DFT results

Calculations on YInSi2O7 (space group C2) with LDA yield a conduction-band effective mass of 0.47 m₀.
Calculations on Ag2PbSnCl6 (space group R3) with r2SCAN+SOC yield a conduction-band effective mass of 1.98 m₀.
Calculations on In$_{2}$Zn$_{2}$Ag$_{2}$Se$_{3}$S$_{3}$ (space group P1, no. 1) with r2SCAN yield a conduction-band effective mass of 0.12 m₀.
Calculations on TiPdPb (space group F-43m) with GLLB-SC yield a conduction-band effective mass of 0.76 m₀.
Calculations on PbCaAgNaCl$_{6}$ (space group R3, no. 146) with r2SCAN+rVV10 yield a conduction-band effective mass of 1.25 m₀.
With r2SCAN+D3(BJ), we obtain for sodium yttrium scandium selenide (Na$_{2}$YScSe$_{4}$) (space group P2/m, no. 10) (remark: doubtful) a conduction-band effective mass of 0.66 m₀.
With TASK, we obtain for ZrHfS$_{3}$Se (space group Pm, no. 6) (remark: doubtful) a conduction-band effective mass of 0.68 m₀.
With r2SCAN, we obtain for Pb$_{4}$CaSe$_{3}$S$_{2}$ (space group Cm, no. 8) (remark: doubtful) a conduction-band effective mass of 0.25 m₀.